Calculated properties

At the ωB97M-V/SMD//B3LYP-D4 with no outer waters level, [SnF₃(H₂O)₃]+ (solvent: water) (S = 0 state in an octahedral environment) shows a lowest Wiberg bond order from Sn to F of 0.53, a highest Wiberg bond order from Sn to F of 0.54, a lowest Wiberg bond order from Sn to water of 0.36 and a highest Wiberg bond order from Sn to water of 0.38.